Simulation summary

amorphous form of InGaZnO4, O atom (bonded to 2 In and 2 Ga; 2.44 Å from the defect) at an O vacancy (charge 0; the missing O was bonded to 1 In, 1 Ga and 1 Zn; nearest metals In at 1.8 Å, Zn at 1.9 Å, Ga at 2.3 Å, In at 2.9 Å and In at 3.5 Å) by HSE06 on r²SCAN geometries (remark: such values missed their lab check; a learned potential made the glass) → electric quadrupole coupling constant C_Q of the O-17 nucleus 3.61 MHz